In0.6875Ga0.3125As0.625Sb0.375/GaSb on GaSb(001) | HSE06 + spin-orbit coupling | conduction band lineup (GaSb measured from In0.6875Ga0.3125As0.625Sb0.375) 0.687 eV | valence band lineup (In0.6875Ga0.3125As0.625Sb0.375 measured from GaSb) -0.259 eV | calculated E_g(In0.6875Ga0.3125As0.625Sb0.375) 0.160 eV | calculated E_g(GaSb) 0.589 eV